Task: estimate the GGA-PBEsol result for the anatase polymorph of TiO₂ doped substitutionally with 1 La (for Ti) and interstitially with 1 Li per 16 formula units (relaxed to zero stress, lowest-energy configuration sampled, SG P1, axes as in ideal anatase, a ≤ b) (remark: not checked against measurements; the cell is polar, so this may be a frozen ferroelectric's response; includes local shifts around the defects).
Answer: P_ion (formal charges) 3.6 μC/cm2

Q: What does DFT-LDA give for rutile TiO2 with 2 Al for Ti and 1 O vacancy in 8 formula units (lowest arrangement found, (101) film clamped to the lattice of IrO2, space group P1, the ideal rutile cell's axes) (remark: not checked against measurements; the film keeps a shear from its dopants' order; undoped rutile TiO2 comes out much too soft; includes local shifts around the defects)?
A: The P_ion (formal charges) is 11.3 μC/cm2.